r2SCAN gives NiCuSn2 [Pmma] a mean Bader charge (Ni) of -0.43 e, a mean Bader charge (Cu) of -0.11 e and a mean Bader charge (Sn) of 0.27 e.